CsF12RbTc2 (space group R-3m, #166); GGA-PBEsol; energy of mixing from CsTcF6 and RbTcF6 in the R-3m structure: 1.058 meV/atom